Calculated properties

Calculations on trigonal LaIn$_{2}$N$_{3}$ (lanthanum indium nitride) (#164) with PBEsol yield a unit cell dimension a of 3.478 angstrom and a lattice constant c of 8.162 angstrom. With PET-MAD-S 1.6 (machine-learned potential), we obtain for tetragonal ordered Mo$_{0.5}$W$_{0.5}$Si$_{2}$ (#129) a G$_{Hill}$ of 178.9 GPa, a Hill-averaged Young's modulus of 411.6 GPa, an elastic constant C$_{11}$ of 372.8 GPa, an elastic constant C$_{12}$ of 111.1 GPa, an elastic constant C$_{13}$ of 77.00 GPa and an elastic constant C$_{33}$ of 499.2 GPa. Calculations on neutral F$_\text{i}$ in rutile ZnF$_{2}$ (24-atom cell) with r2SCAN+D3(BJ) yield a total magnetization of the cell of 1 μB and a highest spin magnetic moment among all atomic sites of 0.460 μB. Calculations on neutral Ga$_\text{Sb}$ (site 1 of 3) in monoclinic Ga$_{2}$Al$_{2}$AsSb$_{3}$ (#6) (32-atom cell, from the pure elements) with PBEsol (remark: doubtful) yield a formation enthalpy of 1.5 eV.